DFT results

Hf2MoAu (P4/mmm)
functional: LDA
remark: without LO-TO splitting
ω_max(Γ): 202 cm⁻¹

CoMn (Pm-3m)
functional: HISS
calculated energy gap: 0.0 eV

Al2PBi (Pmc2_1)
functional: PET-OMAD-S (machine-learned potential)
arithmetic mean of the Voigt and Reuss shear moduli: 28.47 GPa
Hill-averaged Young's modulus: 73.56 GPa
Poisson's ratio ν_H in the Hill approximation: 0.292
speed of sound (longitudinal, polycrystalline): 4.493 km/s
isotropic aggregate V_S: 2.436 km/s
elastic Debye temperature θ_D: 275.2 K

Ag2CaO4 (I41/a)
functional: r²SCAN
cell volume per atom: 13 A^3/atom